Calculated properties

B11 AuTi (P4/nmm), rhodium dopant on a gold site (Rh_Au), site fraction 1/16; DFT (LDA) (remark: doubtful: it includes the strain energy of another functional's geometry); energy of substitution: -0.03 eV
Au2Ti (I4/mmm), rhodium dopant on a titanium site (Rh_Ti), site fraction 1/9; DFT (PBEsol); energy of substitution: 2.13 eV
Ge3Si (Pmma), Sb substituting for Ge (site 1 of 3), 1 in 24; DFT (r2SCAN) (remark: doubtful); energy of substitution: 1.05 eV
MoW2SnS8 (Pmm2), tantalum dopant on a tungsten site (Ta_W) (site 1 of 2), site fraction 1/4; rVV10; energy of substitution: -1.18 eV
ε-titanium monoxide, gadolinium dopant on a titanium site (Gd_Ti) (6-fold site), site fraction 1/18; DFT (PBEsol); energy of substitution: 0.71 eV
InSbSe4 (P2/m), sulfur dopant on a selenium site (S_Se) (next to 2 In, 1 Sb and 1 Se), site fraction 1/16; DFT (LDA); energy of substitution: -0.13 eV
Pt9Y2Sb (P4/mmm), bismuth dopant on an antimony site (Bi_Sb), site fraction 1/4; hybrid DFT (HSE06) (remark: doubtful: it includes the strain energy of another functional's geometry); energy of substitution: 0.72 eV
lithium monophosphide (P21/c), tellurium dopant on a phosphorus site (Te_P) (4-fold site), site fraction 1/32; MS1 (remark: doubtful: it includes the strain energy of another functional's geometry); energy of substitution: 1.29 eV
silver indium selenide (R-3m), lead dopant on a silver site (Pb_Ag), site fraction 1/7; hybrid DFT (HSE06) (remark: doubtful: it includes the strain energy of another functional's geometry); energy of substitution: -0.77 eV
YMg2Si2 (P2/m), antimony dopant on a silicon site (Sb_Si), site fraction 1/12; DFT (PBEsol); energy of substitution: 0.45 eV
W2SSe3 (Pmm2), phosphorus dopant on a selenium site (P_Se) (site 1 of 3), site fraction 1/12; DFT (LDA) (remark: doubtful: it includes the strain energy of another functional's geometry); energy of substitution: 1.24 eV
Pt4SnS10 (P-1), indium dopant on a platinum site (In_Pt) (site 2 of 2), site fraction 1/8; hybrid DFT (HSE06) (remark: doubtful: it includes the strain energy of another functional's geometry); energy of substitution: 1.16 eV
VTi2HfN4 (P4mm), tin dopant on a titanium site (Sn_Ti) (site 1 of 2), site fraction 1/8; DFT (PBEsol); energy of substitution: 6.63 eV
Yb2CN2O2 (P-3m1), B substituting for C, 1 in 4; mBEEF (remark: doubtful: it includes the strain energy of another functional's geometry); energy of substitution: 1.15 eV
ZrMn2Pd9 (P4/mmm), Cd substituting for Pd (site 4 of 4), 1 in 18; DFT (PBEsol); energy of substitution: 0.06 eV
Al6C3N2 (R-3m), bromine dopant on a nitrogen site (Br_N), site fraction 1/8; MACE-MPA-0 (machine-learned potential); energy of substitution: 3.57 eV
Ba2OsInO6 (Fm-3m), Sr substituting for Ba, 1 in 8; DFT (r2SCAN) (remark: not the ground state); energy of substitution: 0.17 eV
SnSiO4 (Cmmm), S substituting for O (3-fold site), 1 in 16; DFT (r2SCAN); energy of substitution: 4.26 eV
RuTaBa2O6 (P4/mmm), nitrogen dopant on an oxygen site (N_O) (next to 2 Ta), site fraction 1/24; DFT (r2SCAN); energy of substitution: 3.66 eV
Pt3TaCa2Si4 (C222), gold dopant on a platinum site (Au_Pt) (4-fold site), site fraction 1/9; DFT (r2SCAN); energy of substitution: 1.11 eV
Cu2GeS3 (Cmc21), Sn substituting for Ge, 1 in 6; DFT (PBEsol); energy of substitution: 0.11 eV
VNbO5 (Pnma), tantalum dopant on a vanadium site (Ta_V), site fraction 1/4; vdW-DF-C09 (remark: doubtful: it includes the strain energy of another functional's geometry); energy of substitution: -0.89 eV
Zn2SSe (Cm), Te substituting for S (site 1 of 3), 1 in 9; SevenNet-l3i5 (machine-learned potential); energy of substitution: 0.84 eV
MoTaS3Te (P2/m), antimony dopant on a molybdenum site (Sb_Mo), site fraction 1/4; HSE06+D3(BJ); energy of substitution: 4.36 eV